According to a mean-field microkinetic model on rev-vdW-DF2 (worse than guessing on published processes), Mo growth on Mo(110) by thermal ALD with alternating pulses of Mo(acac)3 and Al(CH₃)₃ (doses: 10 Pa for 2 s then 100 Pa for 10 s, with 5 s purges, acac: acetylacetonate) (remark: this model missed its lab check; the precursor already loosens a ligand as it lands; the model has no sink for the precursor's carbon, so any that stays limits growth; no growth of Mo, with solid Al2O3 favoured; that may be false, as this functional puts deposition too far uphill) has a net growth per cycle (GPC) of Mo at 300 °C of 0.00 atoms/nm².
At the PBE0-D3(BJ)/SMD//B3LYP-D4 with no outer waters level, the aqueous conversion of [YF3(H2O)4] (capped octahedral, singlet) to [YF3(H2O)5] (dodecahedral, singlet) (equation balanced using liquid H2O) (remark: not checked against measurements) shows a standard-state Gibbs free energy change (25 °C) of 14.6 kJ/mol.
According to optB88-vdW//r2SCAN+rVV10, the reaction O-H* + MoO2Cl2 → O-MoO2Cl* + HCl at a full inhibitor layer of butanethiol (bound by BuSH + OH* → C4H9S* + H2O; 2.7 per nm²) on a-TiO₂ with a surface OH coverage of 4.1 per nm² (in-plane cell area 1.46 nm²) (remark: not checked against measurements; one patch of a glass that a learned potential made; other bonds change too; the separated products may be too high) has an energy of the separated products relative to the separated reactants of -0.37 eV.
At the detailed balance with unit sticking on rev-vdW-DF2 level, Hacac adsorbed on Ir(111) (Hacac: acetylacetone (enol)) (remark: this method missed its lab check on binding energies) shows a log10 of the thermal desorption rate constant k_des in s⁻¹ at 200 °C of 3.9, a log10 of the thermal desorption rate constant k_des in s⁻¹ at 300 °C of 6.5 and a log10 of the thermal desorption rate constant k_des in s⁻¹ at 400 °C of 8.3.